Computed values

When a neutral S vacancy in TiMoS2Te2 in P-6m2 (24-atom cell, from the pure elements) is calculated with DFT-LDA (remark: doubtful: it includes the strain energy of another functional's geometry), the defect formation enthalpy ΔHf is 0.97 eV.
We ran DFT (r2SCAN) on Ba2ZrSnO6 in I4/mmm, tetragonal and found that its lattice constant a is 5.892 Å and its length of lattice vector c is 8.331 Å.
When a neutral titanium-on-scandium antisite defect in LiScTi2O6 in Pmc21, orthorhombic (pure-element reservoirs, 40-atom supercell) is calculated with MACE-MPA-0 (machine-learned potential), the defect formation enthalpy ΔHf is 1.66 eV.
We ran DFT (PBEsol) on AuHgS in C2/m, monoclinic and found that its ΔHf is -0.10 eV per atom.
When a KGdPdO3(100) slab in C2/m, monoclinic (12.5 Å thick film) is calculated with hybrid DFT (HSE06), the EA is 1.78 eV.
We ran HSE12s+SOC on a NaAuSe2(100) slab in P21/c, monoclinic (13.6 Å thick film) and found that its ionization potential is 5.79 eV.
We ran DFT (r2SCAN) on MgRh3Zn2O8 in R-3m, rhombohedral and found that its lattice constant a is 6.055 Å and its length of lattice vector c is 14.33 Å.
When a ScPdAuAg(100) slab in I-4m2, tetragonal (8.0 Å thick film) is calculated with DFT-LDA (remark: doubtful: it includes the strain energy of another functional's geometry), the surface energy γ is 1.94 J/m².
We ran r2SCAN-L on Al substituting for Sn in MoReSn2S8 in P-6m2 (12.5% Al) and found that its DOS within ~0.4 eV of EF is 0.213 states/eV per atom.
We ran r2SCAN+SOC on Cr2Fe in Fmmm, orthorhombic and found that its DOS within ~0.4 eV of EF is 0.718 states/eV per atom, its largest local spin magnetic moment μ_spin is 2.383 μ_B and its maximum on-site orbital magnetic moment (absolute value) is 0.038 μ_B.
We ran DFT (r2SCAN) on Pd substituting for Ge in chalcopyrite CdGeP2 in I-42d (10% Pd) and found that its lattice constant a is 5.699 Å, its length of lattice vector c is 11.04 Å, its mean distance between the dopant and its 4 nearest neighbours is 2.328 Å and its volume change per atom is -0.190 %.
When Cd substituting for Pb in PbO2 in Pnma (6.25% Cd) is calculated with r2SCAN+rVV10, the DOS within ~0.4 eV of EF is 0.652 states/eV per atom.
When the neutral tantalum self-interstitial in RbTaP2O8 in C2/m, monoclinic (36 atoms per supercell) is calculated with DFT (r2SCAN), the total spin moment ms of the cell is 1 μ_B.
We ran EV93 on a Cu2SiS3(110) slab in Cmc21, orthorhombic (16.3 Å thick film) and found that its ionization potential is 4.82 eV.
We ran PET-MAD-S 1.6 (machine-learned potential) on Ba3Sr3Bi2SbCl3 in Cm, monoclinic and found that its VRH shear modulus G is 11.92 GPa, its aggregate Young's modulus Y (VRH) is 30.29 GPa, its maximum phonon frequency at Γ (simulation cell) is 135.3 1/cm, its energy relative to the composition-weighted average of BaSrSbCl and BaSrBiCl in their R3m forms is 1.191 meV per atom, its Poisson's ratio from the Hill-averaged bulk and shear moduli is 0.271 and its polycrystalline longitudinal elastic wave velocity vl is 2.826 km s⁻¹.
We ran DFT (r2SCAN) on a TiRu5Si4(110) slab in P4/mmm, tetragonal (4.2 Å thick film) and found that its DOS within ~0.2 eV of EF is 0.739 states/eV per atom.